Crystal & Functional & Remark & log10(k$_∞$/cm³ molecule⁻¹ s⁻¹) at 100 °C & log10(k$_∞$/cm³ molecule⁻¹ s⁻¹) at 200 °C & log10(k$_∞$/cm³ molecule⁻¹ s⁻¹) at 300 °C & log10(k$_∞$/cm³ molecule⁻¹ s⁻¹) at 400 °C \\
\hline
ligand-exchange pathway from WCl$_6$ + Al(CH$_3$)$_3$ to W(CH$_3$)Cl$_5$ + Al(CH$_3$)$_2$Cl in the gas phase & transition-state theory with Eckart tunneling on PBE0-D3(BJ)//ωB97X-D3(BJ) & not checked against measurements & -23.8 & -21.9 & -20.6 & -19.7 \\